With r2SCAN meta-GGA, we obtain for an O atom (bonded to 2 In and 1 Ga; 3.79 Å from the defect) at interstitial H (charge -1; as H on metal; nearest metals In at 1.8 Å, In at 2.0 Å, Ga at 2.8 Å, In at 3.0 Å and In at 3.6 Å) in In-Ga-O in the amorphous phase (In:Ga at. ratio 1:2) (remark: not checked against measurements; a learned potential made the glass; usually not the lowest form at this charge; includes a lasting rearrangement of the glass; without the cell's charged background, about 0.2 eV higher per unit of positive charge; with the core hole its sign may differ) an initial-state ΔBE(O 1s) vs. the O mean in the defect-free film of 0.15 eV and a ΔE_B(O 1s, initial state) with respect to the same site in the defect-free cell of -0.07 eV.
With PBEsol ΔSCF on r2SCAN+rVV10 geometries, we obtain for an I atom (bonded to 3 Ru of the surface) of reacted HI (split into I (on Ru) and H (on Ru)) on Ru(0001)-(2×2) with 0.25 ML of O in hcp sites (areal coverage of 0.99 per square nanometer) (remark: not checked against measurements; other products may be lower) an I 3d5/2 binding energy shift relative to I bonded to H in gas-phase HI (work function of the adsorbate-free surface added) of -2.46 eV.
With a collision-limit estimate on PBE0-D3(BJ), we obtain for the gas-phase reaction Fe(dmp)2 → Fe(dmp) + dmp (dmp: 3-dimethylaminopropyl) (remark: not checked against measurements; a ground state's spin is unsure) a log10 of an upper bound on the high-pressure rate constant in s⁻¹ at 200 °C of -14.0, a log10 of an upper bound on the high-pressure rate constant in s⁻¹ at 300 °C of -7.8 and a log10 of an upper bound on the high-pressure rate constant in s⁻¹ at 400 °C of -3.5.
Calculations on N-doped amorphous In-Zn-O (one N_O, In:Zn = 5:1) (O site, originally CN = 4 with r(O–In) = 2.08, 2.13, 2.17, 2.27 Å) with HSE06 hybrid DFT (remark: a learned potential made the glass; not checked against measurements, and a related check on crystals missed; one site in one model) yield a trap level E_t − E_v (+1/-1) of 1.20 eV.
With optB88-vdW//r2SCAN+rVV10, we obtain for MoOF4 adsorbed on a full inhibitor layer of acetic acid (bound by AcOH + NH2* → C2H3O2* + NH3; 4.3 per nm²) on a-Si3N4 with 4.3 NH2/nm² and 4.3 NH/nm² (supercell area of 1.16 nm²) (remark: not checked against measurements; one patch of a glass that a learned potential made; the slab has a lower form) an adsorption energy for molecular (undissociated) adsorption, negative if favorable of -1.29 eV.
Calculations on YPt2In in P6_3/mmc, #194 (r2SCAN-relaxed structure) with HSE06 + Boltzmann transport with a constant relaxation time (remark: the same calculation in r2SCAN missed its lab check on Hall coefficients for a constant mean free path; the mean Hall coefficient's sign depends on the scattering that is assumed) yield an ordinary Hall coefficient R_0 at 295 K in a weak field parallel to a (negative for electron-like carriers) of -0.514 ×10⁻¹⁰ m³/C, a low-field ordinary R_H (295 K, H ∥ c) of 1.77 ×10⁻¹⁰ m³/C and an ordinary R_H at 295 K (low-field limit, directional average, negative if electron-like) of 0.248 ×10⁻¹⁰ m³/C.
Calculations on substitutional Ta on the Si site 3.1 Å below the Ni-terminated δ-Ni2Si(100) surface (indexed with b < a < c) with RPBE on rescaled rev-vdW-DF2 geometries (remark: the same calculation in rev-vdW-DF2 missed its lab check on pure metals; the clean slab may be magnetic) yield a Ta-for-Si substitution energy vs. solid tantalum and silicon of 1.55 eV.
Calculations on polar orthorhombic (Pca21) Hf0.5Zr0.5O2 with Ga on 6.25% of the cation sites and compensating vacancies on 1.56% of the O sites ((111) film at -1% biaxial strain, one quasi-random Hf15Zr15Ga2O63 cell, lowest unconstrained path found for polarization reversal in 32 formula units) with r2SCAN+rVV10 (remark: not checked against measurements) yield a ΔE_sw (switching barrier) of 23.4 meV per formula unit.